Simulation summary

NbIBrCl2 [Immm] by r2SCAN+rVV10 -> zz component of the Cl electric-field-gradient tensor in its principal axis system 4.18 ×10²¹ V/m², Cl quadrupolar asymmetry parameter η_Q 0.22, magnitude of C_Q(Cl) 8.25 MHz, max. NQR freq. (Cl) 4.16 MHz
Sc4PdZn3 [P4/mmm] by r2SCAN meta-GGA -> zz component of the Pd electric-field-gradient tensor in its principal axis system -2.34 ×10²¹ V/m², Pd quadrupolar asymmetry parameter η_Q 0.00, magnitude of C_Q(Pd) 37.4 MHz, max. NQR freq. (Pd) 11.2 MHz
C9H10NO9Tb [P-1] by r2SCAN+rVV10 -> zz component of the N electric-field-gradient tensor in its principal axis system -4.02 ×10²¹ V/m², N quadrupolar asymmetry parameter η_Q 0.54, magnitude of C_Q(N) 1.99 MHz, max. NQR freq. (N) 1.76 MHz
YScIr [Pnma] by r2SCAN meta-GGA -> zz component of the Y electric-field-gradient tensor in its principal axis system -1.09 ×10²¹ V/m², Y quadrupolar asymmetry parameter η_Q 0.53, zz component of the Sc electric-field-gradient tensor in its principal axis system 1.15 ×10²¹ V/m², Sc quadrupolar asymmetry parameter η_Q 0.80, magnitude of C_Q(Sc) 6.11 MHz, max. NQR freq. (Sc) 1.22 MHz